Computed values

r2SCAN run on amorphous In2O3, 11 non-hydroxyl O atoms (those within 4 Å of the defect) at interstitial H (charge +1; as a hydroxyl; nearest metals In at 2.7 Å, In at 2.8 Å, In at 3.1 Å, In at 3.2 Å and In at 3.2 Å) (remark: not checked against measurements; a learned potential made the glass; includes a lasting rearrangement of the glass; without the cell's charged background, about 0.2 eV higher per unit of positive charge) finished: mean O 1s ΔBE (initial state, same atoms, defective minus defect-free) = 0.11 eV
B3LYP-D4/C-PCM run on intermediate in the aqueous cleavage of the Si-C bond of Si(OSiH3)3-CH3 (a cluster model of a low-k organosilicate) by HF2⁻, 3 further explicit waters, etchant at 1 mol/L, associative path; at this point: adduct finished: length of the Si–C bond to the leaving group = 1.867 angstrom, Si–F distance to the incoming group = 1.776 angstrom, entering group–reaction centre–leaving group bond angle = 91 degrees
a collision-limit estimate on r²SCAN-D4//PBE0-D3(BJ) run on gas-phase reaction [Al(NMe2)3]2 → 2 Al(NMe2)3 (remark: not checked against measurements) finished: log10 of an upper bound on the high-pressure rate constant in s⁻¹ at 200 °C = -1.2, log10 of an upper bound on the high-pressure rate constant in s⁻¹ at 300 °C = 2.4, log10 of an upper bound on the high-pressure rate constant in s⁻¹ at 400 °C = 5.0
r²SCAN+rVV10 run on hydrogen-passivated silicon (110) surface, reaction CH3(g) + H* → CH4(g) (abstraction by a radical) at a surface Si atom, computational cell spanning 1.25 nm^2 finished: ZPE correction to the activation energy relative to the adsorbed state = 0.00 eV, ΔZPE‡ relative to the separated reactants = 0.02 eV, vibrational zero-point contribution to the adsorption energy ΔE_ads in the pre-reaction complex = 0.03 eV, ΔE_ZPE of reaction, separated products minus separated reactants = 0.19 eV
HSE06 run on interstitial O in a stack of monoclinic HfO2(010) sandwiched between TiN(001) electrodes, at a depth of 2.3 Å into the electrode from interface 1, 9.4×10¹³ cm⁻² (remark: one site in one model; the defect moves or rebonds away from this site; not checked against measurements) finished: E^f at EF of the metal electrode, vs. O2 molecules = 0.37 eV
r²SCAN+rVV10//rev-vdW-DF2 run on the reaction Al(CH3)3* → Al(CH3)2* + CH3* on Ni(111) (remark: the same calculation in rev-vdW-DF2 missed its lab check; it probably has a faster way to split; no saddle, as the path falls straight to the products; the top lies below the separated reactants or products) finished: energy barrier of the proposed pathway from the adsorbed reactant = -0.07 eV, energy of the highest point on the proposed path relative to the gas-phase reactant = -1.79 eV
HSE06 run on beta-silicon nitride, interstitial Au atom, spin magnetic moments of 1 and 0 μB in charge states -2 and -3, respectively (remark: one charge is never the lowest (negative U); such values missed their lab check) finished: full width at half maximum of the emission band at 0 K for hole capture at charge -3 = 0.62 eV
RPBE run on diffusion of the Si self-interstitial along the (211) twin boundary in C11b WSi2 (remark: not checked against measurements) finished: barrier height for diffusive migration along [1-20] = 0.93 eV, barrier height for diffusive migration along [21-5] = 0.93 eV, minimum migration barrier over directions, relative to the bulk value = 0.53 eV, migration barrier in the easiest direction minus the bulk's, plus the segregation energy = -3.69 eV
RPBE run on interfacial W in the Ir(111)/Ti-TiN(111) coincidence interface (Ti-terminated TiN), 1 solute per 1.02 nm², 16:13 surface unit cell match, twist angle 13.9°, TiN strain 0.8% and 0.8% (remark: the same calculation in r2SCAN missed its lab check; an idealized interface, with no sites tried inside the TiN; the conductor would break within itself first) finished: Rice-Wang change in work of separation per solute atom, solute on the Ir fracture surface (negative if embrittling) = -0.45 eV
LAK on r²SCAN geometries run on a-In-Zn-O (cation ratio In:Zn = 2:1), In atom (neighbours O at 2.07, 2.08, 2.11, 2.27 and 2.35 Å; nearest metal In at 2.94 Å; 2.29 Å from the defect) at an O vacancy (charge +1; the missing O was bonded to 4 In; nearest metals In at 2.0 Å, In at 2.3 Å, In at 2.4 Å, In at 2.8 Å and Zn at 3.7 Å) (remark: not checked against measurements; a learned potential made the glass; the structure isn't a minimum in HSE06; it may ionize in a larger cell; the isotropic part lacks core polarization; this form is never the stable one in HSE06) finished: ¹¹⁵In isotropic hyperfine coupling constant = 8.8 MHz, principal value of A(¹¹⁵In) with the smallest magnitude = 1.0 MHz, principal value of A(¹¹⁵In) with the second-largest magnitude = 2.3 MHz, ¹¹⁵In hyperfine coupling tensor principal component (largest in magnitude) = 23.2 MHz
RPBE//PBE0-D3(BJ) run on gas-phase reaction Al(N(CH3)2)2(dmap) → Al(N(CH3)2)(dmap) + N(CH3)2, dmap: 1-dimethylamino-2-propoxide (remark: not checked against measurements) finished: enthalpy change for the reaction at 298 K = 312.0 kJ mol⁻¹
r²SCAN on r²SCAN+rVV10 geometries run on hydroxylated anatase TiO2(001), with 4.7 terminal OH per nm², C atom (in C2F3O2; bonded to 2 O and C) of the adsorbed product of the step OH* + CF3COOH → O2CCF3* + H2O, coverage 0.78 per nm² (remark: the real surface's full reconstruction is left out; the product may have lower forms) finished: C Bader charge (ground state) = 1.77 e
RPBE//r²SCAN+rVV10 run on α-cristobalite SiO2(101) with 4.9 single silanols per nm², reaction O-H* + Si2Cl6 → O-SiCl3* + SiHCl3 (first ligand exchange; SiCl3 = trichlorosilyl), 1.63 nm² cell (remark: r2SCAN+rVV10 missed its lab check on barriers; a higher saddle may lie on the way) finished: E_act (adsorbed reactants → TS) = 1.58 eV, energy of the activated complex with the isolated reactants taken as zero = 2.09 eV, reverse activation barrier Ea,r with respect to the adsorbed products = 2.75 eV, overall kinetic barrier (largest E_later − E_earlier over all pairs of states, counting desorption) = 2.09 eV
ωB97M-V//ωB97X-D3(BJ) run on gaseous Ag(C2H4), name: (ethylene)silver (remark: not checked against measurements) finished: IE_v = 6.17 eV, adiabatic ionisation energy = 5.86 eV, electron affinity (vertical) = 0.57 eV, adiabatic electron affinity EA_ad (anion fragments into a weakly bound complex) = 1.11 eV, negative-ion vertical detachment energy (ion made up of loosely held fragments) = 1.17 eV
detailed balance with unit sticking on rev-vdW-DF2 run on CH3CH2CH2CH3 on CsCl-type RuSi(110) terminated by both Ru and Si (remark: this method missed its lab check on binding energies) finished: log10 k_des (s⁻¹) at 200 °C = 11.2, log10 k_des (s⁻¹) at 300 °C = 11.9, log10 k_des (s⁻¹) at 400 °C = 12.4
B2GP-PLYP-D3(BJ)//ωB97X-D3(BJ) run on gas-phase dissociative electron attachment e⁻ + HfCl(OMe)2 → Hf(OMe)2⁻ + Cl (remark: not checked against measurements) finished: thermodynamic threshold energy at 0 K = 4.98 eV
PBEsol + Boltzmann transport with a constant mean free path run on BaPdAs2 in Cmcm, r2SCAN structure, axes c < a < b (remark: the same calculation in r2SCAN missed its lab check; may not be converged; so anisotropic that a polycrystal's value can lie far from the mean) finished: apparent Hall density at T = 295 K based on the magnitude of the average RH = 1.56 ×10²² cm⁻³, ratio of Hall mobility to mean free path (in nm) at 295 K = 1.70 cm²/(V s)
r2SCAN run on interstitial F in amorphous Ga-Zn-O with an Ga/Zn atomic ratio of 2/1, charge -1, as a fluoride ion, with F bonded to Zn at 2.04 Å, Zn at 2.09 Å, Zn at 2.27 Å, Zn at 2.39 Å (remark: a learned potential made the glass) finished: highest defect-mode frequency in the harmonic, fixed-host approximation = 369 cm-1, Bader charge of that F = -0.81 e
PBEsol on r²SCAN geometries run on titanium vacancy defect in the amorphous phase of TiN, unweighted average over sites (remark: not checked against measurements; a learned potential made the glass; sites were chosen for an easy hop of the host's atom) finished: ΔEf relative to bulk titanium = 2.98 eV
r²SCAN+rVV10 run on AsH3(ads) on bare monoclinic-phase ZrO2(-111), molecularly adsorbed at 0.75 per nm² (remark: not checked against measurements) finished: E_ads (negative for stable adsorption) = -0.59 eV
LAK on r²SCAN geometries run on non-crystalline InGaZnO4 formed by cooling at 270 kelvin per picosecond, Zn atom (with a share of the trapped electrons; neighbours O at 1.89 and 1.94 Å; nearest metal Ga at 2.54 Å; 1.62 Å from the defect) at an O vacancy (charge 0; the missing O was bonded to 2 Ga and 1 Zn; nearest metals Zn at 1.6 Å, Ga at 1.8 Å, Ga at 1.8 Å, Zn at 3.2 Å and In at 3.4 Å) (remark: such values missed their lab check; a learned potential made the glass) finished: nuclear quadrupole coupling constant C_Q of ⁶⁷Zn = 42.3 MHz, quadrupolar asymmetry = 0.28
rev-vdW-DF2 run on Al/Co-terminated (110) face of CoAl with one chlorine atom substituted at a top-layer aluminum site, chlorine relaxes away from the ideal site (remark: this method missed its lab check on pure metals) finished: Cl-for-Al substitutional energy with μ(Cl) = E(HCl, gas) − ½E(H2, gas) and μ(Al) = E(solid Al) per atom = 1.31 eV, E_segr from a like site at 4.1 Å depth to this site (negative if exothermic) = -3.98 eV
r²SCAN+rVV10//rev-vdW-DF2 run on surface dissociation step AlClI* + * → AlCl* + I* on Al/Ni-terminated NiAl(110) (remark: this method puts whole depositions too far uphill) finished: reaction energy relative to isolated adsorbed species, without coadsorbate interactions = -0.27 eV
HSE06 on r²SCAN+rVV10 geometries run on substitutional N on the O site at the 180° (11-20) domain wall of LiNbO3 (R3c), for the Y wall, with a charge--1 defect at (0.25, 0.625, 0.875) in rhombohedral coordinates of the non-polar parent and a wall defect density of 1 per 82 Å² (remark: not checked against measurements) finished: energy barrier for moving the defect-free domain wall over the same wall area = 0.219 eV